Simulation summary

We ran r2SCAN+rVV10 on 1L AlTe (GaSe type) on polar 1L In2S3 (α-In2Se3 type) (1×1 on 1×1 cells, the polar layer strained to fit) (remark: not checked against measurements) and found that its biaxial strain of the α-In2Se3-type In2S3 layer is 5.42 %, its absolute value of the vacuum potential step across an isolated α-In2Se3-type In2S3 layer held at this lattice is 1.51 V and its biaxial strain of the GaSe-type AlTe layer is 0.00 %.